DFT results

Task: estimate the r²SCAN+rVV10 with HSE06 band edges result for interstitial Zn in As2Se3 [C2/m, no. 12] (using elemental reference phases for the atomic chemical potentials) (remark: a lower state may be missing; not checked against measurements).
Answer: midgap formation energy -0.20 eV and most stable charge state with the Fermi level at midgap 0.00 e

Task: estimate the HSE06 result for interstitial Ag in hexagonal GaN (using elemental reference phases for the atomic chemical potentials) (remark: a lower state may be missing; not checked against measurements).
Answer: midgap formation energy 6.74 eV, most stable charge state with the Fermi level at midgap 1 e and defect formation energy of the +1 charge state for E_F at the valence band edge 5.13 eV

Q: What does rev-vdW-DF2 with HSE06 band edges give for Cl substituting for S in 2H-MoS2 [P6_3/mmc, no. 194] (using elemental reference phases for the atomic chemical potentials) (remark: not checked against measurements)?
A: The midgap formation energy is 0.84 eV and the most stable charge state with the Fermi level at midgap is 1 e.

Q: What does HSE06 give for Cl substituting for C in B4C [Cm, no. 8] (Wyckoff 2a site with 4 B neighbours, mean distance 1.56 Å, chemical potentials set to the elemental phases) (remark: not checked against measurements)?
A: The midgap formation energy is 6.84 eV, the most stable charge state with the Fermi level at midgap is 1 e, the defect formation energy of the +3 charge state for E_F at the valence band edge is 3.17 eV, the defect formation energy of the +2 charge state for E_F at the valence band edge is 3.82 eV, the defect formation energy of the +1 charge state for E_F at the valence band edge is 4.94 eV and the defect formation energy of the 0 charge state for E_F at the valence band edge is 7.11 eV.

Q: What does rev-vdW-DF2 with HSE06 band edges give for P on Si's site in diamond cubic Si [Fd-3m] (with the pure elements as reservoirs) (remark: not checked against measurements)?
A: The midgap formation energy is -0.04 eV and the most stable charge state with the Fermi level at midgap is 1 e.

Q: What does r²SCAN with HSE06 band edges give for Ag substituting for Y in cubic Y2O3 [Ia-3, no. 206] (Wyckoff 8a site with 6 O neighbours, mean distance 2.28 Å, chemical potentials set to the elemental phases) (remark: not checked against measurements)?
A: The midgap formation energy is 9.54 eV and the most stable charge state with the Fermi level at midgap is -2 e.

Q: What does rev-vdW-DF2 with HSE06 band edges give for Pb substituting for Si in β-Si3N4 (using elemental reference phases for the atomic chemical potentials) (remark: not converged with the cell's size; not checked against measurements)?
A: The midgap formation energy is 7.27 eV and the most stable charge state with the Fermi level at midgap is 0.00 e.

Q: What does r²SCAN with HSE06 band edges give for C substituting for Zr in ZrO2 [Pca2_1, no. 29] (growth conditions chosen to minimise the dopant's formation energy, chemical potentials of -1.89 eV (C) and -8.99 eV (Zr) referenced to the elements) (remark: not checked against measurements)?
A: The midgap formation energy is 1.99 eV.

Q: What does r²SCAN+rVV10 with HSE06 band edges give for As substituting for Ge in cristobalite-like GeSe2 [I-42d, no. 122] (using elemental reference phases for the atomic chemical potentials) (remark: not checked against measurements)?
A: The midgap formation energy is 1.48 eV and the most stable charge state with the Fermi level at midgap is -1 e.

Task: estimate the rev-vdW-DF2 with HSE06 band edges result for interstitial Ni in wurtzite ZnO [P6_3mc, no. 186] (using elemental reference phases for the atomic chemical potentials) (remark: a lower state may be missing; not checked against measurements).
Answer: midgap formation energy 2.08 eV and most stable charge state with the Fermi level at midgap 2 e

Q: What does rev-vdW-DF2 with HSE06 band edges give for interstitial Fe in w-AlN (using elemental reference phases for the atomic chemical potentials) (remark: a lower state may be missing; not checked against measurements)?
A: The midgap formation energy is 6.16 eV and the most stable charge state with the Fermi level at midgap is 1 e.

Q: What does HSE06 give for P substituting for N in zinc-blende BN (using elemental reference phases for the atomic chemical potentials) (remark: not checked against measurements)?
A: The midgap formation energy is 6.80 eV, the most stable charge state with the Fermi level at midgap is 0.00 e, the defect formation energy of the +1 charge state for E_F at the valence band edge is 6.45 eV and the defect formation energy of the 0 charge state for E_F at the valence band edge is 6.80 eV.

Task: estimate the rev-vdW-DF2 with HSE06 band edges result for interstitial C in ZB InAs (using elemental reference phases for the atomic chemical potentials) (remark: a lower state may be missing; not checked against measurements).
Answer: midgap formation energy 4.54 eV and most stable charge state with the Fermi level at midgap 1 e

Q: What does rev-vdW-DF2 with HSE06 band edges give for Zr on La's site in hexagonal La2O3 [P-3m1] (with the pure elements as reservoirs) (remark: a lower state may be missing; not checked against measurements)?
A: The midgap formation energy is 0.06 eV and the most stable charge state with the Fermi level at midgap is 1 e.

Task: estimate the rev-vdW-DF2 with HSE06 band edges result for Fe substituting for Si in 3C-SiC [F-43m, no. 216] (using elemental reference phases for the atomic chemical potentials) (remark: not checked against measurements).
Answer: midgap formation energy 3.40 eV and most stable charge state with the Fermi level at midgap 0.00 e

Task: estimate the rev-vdW-DF2 with HSE06 band edges result for Ce substituting for Si in zinc-blende GeSi [F-43m, no. 216] (using elemental reference phases for the atomic chemical potentials) (remark: not converged with the cell's size; not checked against measurements).
Answer: midgap formation energy 2.06 eV and most stable charge state with the Fermi level at midgap -1 e

Task: estimate the rev-vdW-DF2 with HSE06 band edges result for Na substituting for Al in normal spinel MgAl2O4 (using elemental reference phases for the atomic chemical potentials) (remark: not converged with the cell's size; not checked against measurements).
Answer: midgap formation energy 5.71 eV and most stable charge state with the Fermi level at midgap -2 e

Q: What does r²SCAN+rVV10 with HSE06 band edges give for interstitial Ti in zinc-blende InP [F-43m] (with the pure elements as reservoirs) (remark: a lower state may be missing; not checked against measurements)?
A: The midgap formation energy is 0.94 eV and the most stable charge state with the Fermi level at midgap is 2 e.

Task: estimate the r²SCAN with HSE06 band edges result for interstitial Li in monoclinic Ga2O3 (using elemental reference phases for the atomic chemical potentials) (remark: a lower state may be missing; not checked against measurements).
Answer: midgap formation energy -1.78 eV and most stable charge state with the Fermi level at midgap 1 e

Q: What does r²SCAN with HSE06 band edges give for W substituting for Sr in cubic SrTiO3 (using elemental reference phases for the atomic chemical potentials) (remark: not checked against measurements)?
A: The midgap formation energy is 1.70 eV and the most stable charge state with the Fermi level at midgap is 4 e.

Q: What does rev-vdW-DF2 with HSE06 band edges give for interstitial C in InAl7N8 [Cm, no. 8] (atomically ordered alloy, each species in equilibrium with its pure elemental phase) (remark: a lower state may be missing; not checked against measurements)?
A: The midgap formation energy is 5.10 eV and the most stable charge state with the Fermi level at midgap is 1 e.

Task: estimate the r²SCAN+rVV10 with HSE06 band edges result for Ni substituting for Zn in zinc-blende ZnTe (using elemental reference phases for the atomic chemical potentials) (remark: not checked against measurements).
Answer: midgap formation energy 1.32 eV and most stable charge state with the Fermi level at midgap -1 e

Q: What does HSE06 give for interstitial B in 2H-MoSe2 [P63/mmc] (with the pure elements as reservoirs) (remark: a lower state may be missing; not checked against measurements)?
A: The midgap formation energy is 2.56 eV, the most stable charge state with the Fermi level at midgap is -1 e, the defect formation energy of the +1 charge state for E_F at the valence band edge is 2.15 eV, the defect formation energy of the 0 charge state for E_F at the valence band edge is 2.57 eV and the defect formation energy of the -1 charge state for E_F at the valence band edge is 3.26 eV.

Task: estimate the rev-vdW-DF2 with HSE06 band edges result for P substituting for Zr in HfZrO4 [P-1, no. 2] (atomically ordered alloy, each species in equilibrium with its pure elemental phase) (remark: not checked against measurements).
Answer: midgap formation energy 6.68 eV and most stable charge state with the Fermi level at midgap 1 e

Q: What does r²SCAN with HSE06 band edges give for Hf on Ga's site in ZnInGaO4 [R3m] (with the pure elements as reservoirs) (remark: not checked against measurements)?
A: The midgap formation energy is -4.88 eV and the most stable charge state with the Fermi level at midgap is 1 e.

Q: What does rev-vdW-DF2 with HSE06 band edges give for As substituting for Ti in tetragonal BaTiO3 [P4mm, no. 99] (using elemental reference phases for the atomic chemical potentials) (remark: the perfect host is probably unstable at 0 K; not checked against measurements)?
A: The midgap formation energy is 5.98 eV and the most stable charge state with the Fermi level at midgap is 1 e.

Q: What does r²SCAN with HSE06 band edges give for Ta substituting for Cd in zinc-blende CdS [F-43m, no. 216] (using elemental reference phases for the atomic chemical potentials) (remark: an unsure finite-size correction; not checked against measurements)?
A: The midgap formation energy is 0.29 eV and the most stable charge state with the Fermi level at midgap is 3 e.

Q: What does rev-vdW-DF2 with HSE06 band edges give for interstitial Na in HfO2 [P42/nmc] (with the pure elements as reservoirs) (remark: a lower state may be missing; not checked against measurements)?
A: The midgap formation energy is 1.89 eV and the most stable charge state with the Fermi level at midgap is 1 e.

Q: What does r²SCAN with HSE06 band edges give for Er substituting for Ga in CuAu-ordered GaAlAs2 [P-4m2, no. 115] (atomically ordered alloy, each species in equilibrium with its pure elemental phase) (remark: the guest's 4f shell is frozen; not checked against measurements)?
A: The midgap formation energy is -0.61 eV and the most stable charge state with the Fermi level at midgap is 0.00 e.

Q: What does rev-vdW-DF2 with HSE06 band edges give for Ni substituting for Ga in zinc-blende GaP [F-43m, no. 216] (using elemental reference phases for the atomic chemical potentials) (remark: not checked against measurements)?
A: The midgap formation energy is 1.17 eV and the most stable charge state with the Fermi level at midgap is -1 e.

Task: estimate the HSE06 result for Sb on B's site in cubic BAs [F-43m] (with the pure elements as reservoirs) (remark: not checked against measurements).
Answer: midgap formation energy 5.33 eV, most stable charge state with the Fermi level at midgap 2 e, defect formation energy of the +2 charge state for E_F at the valence band edge 3.51 eV, defect formation energy of the +1 charge state for E_F at the valence band edge 4.49 eV and defect formation energy of the 0 charge state for E_F at the valence band edge 5.91 eV

Q: What does HSE06 give for F on N's site in Si2CN4 [Aea2] (on the 8b site with 1 C neighbours at a mean 1.21 Å, with the pure elements as reservoirs) (remark: not checked against measurements)?
A: The midgap formation energy is -1.81 eV, the most stable charge state with the Fermi level at midgap is 0.00 e and the defect formation energy of the 0 charge state for E_F at the valence band edge is -1.81 eV.